Simulation summary

We ran r2SCAN+rVV10 on Si2(CN2)N2 (space group Aea2) and found that its density is 2.25 g/cm^3, its energy above the convex hull of competing phases is 101 meV per atom and its cohesive energy (E_coh) is 6.02 eV atom⁻¹.

We ran r2SCAN on LiMg3Ga (space group Cmcm) and found that its ΔE_f is -0.15 eV atom⁻¹.

We ran PBEsol on monoclinic S2Se2Y3 (space group C2/m, no. 12) and found that its smallest principal value of the phonon-limited resistivity tensor at 300 K is 25.30 μΩ·cm, its ratio of the resistivity along the least conductive direction to that along the most conductive is 1.86, its electron-phonon resistivity at 77 K in the Ziman approximation is 5.15 μΩ·cm, its temperature coefficient of the phonon-limited resistivity at 300 K is 0.367 % per K, its Drude relaxation time at 300 K is 13.1 fs and its Drude plasma frequency ω_p from PBEsol is 3.31 eV.

We ran r2SCAN on double perovskite IrLa2MgO6 and found that its density is 7.88 g/cm^3, its energy above the convex hull of competing phases is -17 meV per atom and its cohesive energy (E_coh) is 6.15 eV atom⁻¹.

When the trigonal Al2GaNi2 (02-21) surface (space group P-3m1, no. 164) (ISPIN = 1) is calculated with PBEsol, the specific surface energy is 1.84 J/m2.

We ran HSE06 on orthorhombic Al2InN3 (space group Cmc21, no. 36) and found that its calculated minimum direct band gap is 3.54 eV.

When simple cubic BaBiO3 is calculated with r2SCAN, with independent particles, the 365 nm k value of the film is 0.45 and the film n at 365 nm is 1.99.

When MgMnB2O5 (space group P-1) is calculated with r2SCAN+U (remark: with a line 89% as strong at 1147 cm⁻¹), the position of the strongest IR band is 1400 cm-1.

When Na2MgHf(PO4)2(SO4) (space group Cc) is calculated with PBE0, the clamped-ion dielectric permittivity ε(∞) is 2.46, the min. optical phonon freq. (Γ point) is 40 cm-1 and the highest zone-centre phonon wavenumber with the longitudinal-optical (LO) correction is 1319 cm-1.

When tetragonal GaNaTe4Zn2 (space group I-42m, no. 121) (temperature: 300, mass of: Na, mass: 6.9) is calculated with Boltzmann equation in r2SCAN, with Na's mass set to 6.9, the average lattice thermal conductivity at 300 K (BTE, r2SCAN) with the atomic mass of one element changed is 2.20 W/m-K, the maximum directional κ_L at 300 K from the r2SCAN phonon Boltzmann transport equation with one element's mass modified is 2.28 W/m-K, the lowest directional κ_L at 300 K (r2SCAN, phonon BTE, mass of one element altered) is 2.06 W/m-K, the lattice thermal conductivity anisotropy κ_max/κ_min at 300 K with one element's mass changed (BTE, r2SCAN) is 1.11, the r2SCAN BTE isotope-pure κ_ph at T = 300 K, averaged over directions, with one element assigned a different mass is 2.23 W/m-K and the mean phonon Γ/ω at 300 K (r2SCAN BTE, atomic mass of one species altered) is 2.76 %.

We ran Boltzmann equation in the hybrid HSE06 on orthorhombic Ca3N3Ta (space group Cmcm, no. 63) and found that its relative coherence contribution to the lattice thermal conductivity at 300 K (BTE, HSE06) is 5.02 %, its ratio of maximum to minimum directional lattice thermal conductivity at 300 K from the Boltzmann transport equation with HSE06 is 1.39, its smallest principal value of the HSE06 BTE lattice thermal conductivity tensor at 300 K is 4.57 W/m-K, its phonon ⟨Γ/ω⟩ at 300 K (HSE06, BTE) is 2.06 % and its κ_l,avg (HSE06, T = 300 K) is 5.45 W/m-K.

We ran r2SCAN on the rhombohedral N3Y4 (01-18) surface (space group R-3m, no. 166) and found that its specific surface energy is 1.10 J/m2.